Simulation summary

Calculations on chalcopyrite CuBSe2 (I-42d, No. 122) with HSE06 yield a theoretical lowest direct bandgap of 2.38 eV, a mass density of 5.68 g/cc and a signed distance to the hull of all other phases (positive above) of -8 meV per atom. Calculations on TlNb4O5F (P4/mmm, No. 123) with G0W0 from r2SCAN yield a G0W0 band narrowing at the Fermi level (r2SCAN starting point) of -2 %, a G0W0 occupied bandwidth (r2SCAN starting point) of 8.90 eV and a G0W0 quasiparticle weight at the Fermi level (r2SCAN starting point) of 0.64. Calculations on AlSiSe3 (P-31m) with r²SCAN yield an elastic shear modulus of 16 GPa and a modulus of elasticity of 41 GPa. With r²SCAN, we obtain for the (100) surface of Fe7Al (Im-3m) a surface energy γ of 2.35 J m⁻². Calculations on Sc3MgC (Pm-3m) with r²SCAN yield a theoretical bandgap of 0.00 eV. Calculations on CuGa3P2Se2 (Fmm2) with DD-r2SCANH with spin-orbit coupling yield a theoretical bandgap of 1.25 eV. Calculations on strontium orthostannate (Imma, No. 74) with r²SCAN yield an elastic shear modulus of 38 GPa and a modulus of elasticity of 102 GPa. Calculations on MnFeCo2 (P4/mmm, No. 123) with r2SCAN+DMFT at 600 K with a fixed double counting, paramagnetic, with an assumed rate for phonons yield a DMFT resistivity at 600 K of 97 micro-ohm cm and a Seebeck coefficient S of the paramagnetic phase at T = 600 K from DMFT of 10 μV/K. With r2SCAN+rVV10, we obtain for the (01-15) facet of AgRhS2 (R-3m, No. 166) a surface energy γ of 0.92 J m⁻². Calculations on the (101) facet of kesterite-type copper magnesium tin sulfide with r2SCAN+rVV10 yield a surface energy γ of 0.68 J m⁻². Calculations on Sc3C (C2/m, No. 12) with r²SCAN yield a mean atomic volume of 19.6 Å^3/atom. Calculations on SrNi2Al5 (Immm, No. 71) with r2SCAN, from the optical spectrum yield a Drude plasma frequency of 4.67 eV. Calculations on Ba2GeP2 (P2_1/c, No. 14) with HSE06 yield a formation enthalpy of -0.98 eV/atom. With perturbation theory (r2SCAN), we obtain for ordered Mg0.5Hg0.5Te (I-42d, No. 122) (temperature: 600, bands: hse06, carriers: holes, doping: 19) an electronic relative permittivity εel provided to AMSET of 7.6. Calculations on the (310) surface of ZrFe3 (Pm-3m) with r²SCAN yield a surface energy γ of 1.63 J m⁻². With r2SCAN+U+rVV10, we obtain for manganese tungstate (P2/c, No. 13) a mass density of 7.31 g/cc and a signed distance to the hull of all other phases (positive above) of -106 meV per atom. When MnWO4 (P2/c) is measured, the density is 7.2 g/cm³ (huebnerite, mineral, from specific gravity). With Boltzmann equation in r2SCAN, we obtain for Hg2ZnS3 (Cmc21) a coherence fraction κC/(κP + κC) at 300 K from r2SCAN BTE calculations of 15.14 %, a r2SCAN Boltzmann-transport lattice thermal conductivity anisotropy (highest/lowest direction) at 300 K of 1.60, a minimum principal component of κph(300 K) from the BTE at the r²SCAN level of 0.63 W m-1 K-1, a mean fractional phonon linewidth at T = 300 K from r²SCAN Boltzmann transport calculations of 4.73 % and an average κL (r2SCAN, 300 K) of 0.77 W m-1 K-1. With HSE06, we obtain for kesterite copper zinc silicon sulfide (I-4, No. 82) a theoretical bandgap of 3.04 eV. When Cu2ZnSiS4 (orthorhombic, wurtzite-derived, Pmn21) is measured, the band gap is 3.04 eV. Calculations on HoRuSi2 (P2_1/m, No. 11) with anisotropic Eliashberg theory in r2SCAN yield an anisotropic Migdal–Eliashberg critical temperature Tc (r²SCAN, SOC-corrected where applicable) of 0.8 K. Calculations on Sr2Au3In4 (P-62m, No. 189) with r2SCAN, from the optical spectrum yield a Drude plasma frequency of 2.88 eV. With phonons alone in r2SCAN, at 300 K, we obtain for Sc4S3 (Cmmm, No. 65) an electronic mean free path ℓ at T = 300 K calculated with r²SCAN of 5.2 nm. With Boltzmann equation in r2SCAN+rVV10, we obtain for Ga2SiTe (I-42d, No. 122) a coherence fraction κC/(κP + κC) at 300 K from r2SCAN BTE calculations of 0.82 %, a r2SCAN Boltzmann-transport lattice thermal conductivity anisotropy (highest/lowest direction) at 300 K of 1.15, a minimum principal component of κph(300 K) from the BTE at the r²SCAN level of 11.11 W m-1 K-1, a mean fractional phonon linewidth at T = 300 K from r²SCAN Boltzmann transport calculations of 0.59 %, an average κL at 300 K (BTE, r2SCAN) of 12.22 W m-1 K-1 and an orientationally averaged lattice contribution to the thermal conductivity for a crystallite size of 20 nm at 300 K (vdW-corrected r2SCAN) of 2.678 W m-1 K-1. With r2SCANh, of the electrons alone, at long wavelengths, we obtain for BeHgSi2P4 (I-4, No. 82) a double refraction of 0.000 and a n of 3.131. With phonons alone in r2SCAN, at 300 K, we obtain for Tm3Ru (Pnma, No. 62) an electronic mean free path ℓ at T = 300 K calculated with r²SCAN of 3.6 nm. With r²SCAN, we obtain for the (101) facet of Hf4ZrC4 (C2/m, No. 12) a surface energy γ of 2.07 J m⁻². With G0W0 from HSE06 (with r2SCAN's spin-orbit coupling added), we obtain for CaCdO2 (Pmma, No. 51) (start: HSE06) a smallest direct quasiparticle gap from G0W0 on top of HSE06, including SOC of 3.94 eV and a G0W0+SOC offset of the lowest direct gap above the band gap (HSE06 starting point) of 0.92 eV. Calculations on AlSiO3 (P-31m) with Boltzmann equation in r2SCAN yield a coherence fraction κC/(κP + κC) at 300 K from r2SCAN BTE calculations of 1.00 %, a r2SCAN Boltzmann-transport lattice thermal conductivity anisotropy (highest/lowest direction) at 300 K of 1.50, a minimum principal component of κph(300 K) from the BTE at the r²SCAN level of 45.59 W m-1 K-1, a mean fractional phonon linewidth at T = 300 K from r²SCAN Boltzmann transport calculations of 0.50 %, an average κL at 300 K (BTE, r2SCAN) of 60.87 W m-1 K-1 and an average lattice thermal conductivity at 300 K for a grain size of 20 nm (r2SCAN) of 12.7 W m-1 K-1. With r²SCAN, we obtain for Li2CdGeTe4 (I-42m, No. 121) an elastic shear modulus of 12 GPa and a modulus of elasticity of 31 GPa. With r2SCAN+rVV10, from the Fermi surface, we obtain for rock-salt lanthanum monotelluride a ⟨ħω_p⟩ of 5.08 eV. With r²SCAN, we obtain for ScAlN2 (Pna21) a formation enthalpy of -1.73 eV/atom. With derived from AMSET without the carriers' screening of phonons (r2SCAN's bands fitted to HSE06's, with spin-orbit coupling), and from the phonons' Boltzmann equation (r2SCAN+rVV10), we obtain for Bi3InSe6 (R3m) a maximum n-type thermoelectric figure of merit at 600 K (κL scaled from 300 K) of 0.236. Calculations on the (100) facet of ordered Sn0.5Si0.5O2 (I-4, No. 82) with r²SCAN yield an ionization energy of 8.31 eV.